{"compound": "3rd TS for Sc-O cleavage with HF2⁻(aq) as the etching species and the Sc(OH)F(H2O)-OSc(OH)2(H2O) cluster standing in for Sc2O3", "system": "3 further explicit waters, etchant at 1 mol/L, a path on which the metal first binds the new group; at this point: 2 H transfers", "method": "ωB97M-V/SMD//B3LYP-D4", "WBI(Sc–O_leaving)": 0.24, "intrinsic atomic orbital partial charge on the central scandium atom [e]": 1.42, "IAO atomic charge on the departing O atom [e]": -0.74}